Simulation summary

ScGa(BO₃)₂ in R3̄; r2SCAN; V/N 9 Å3/atom